First-principles data

HgRu3C (No. 221), uniaxial [110] strain of -3% by rev-vdW-DF2 (remark: doubtful) -> atomic volume 13.5 Å^3/atom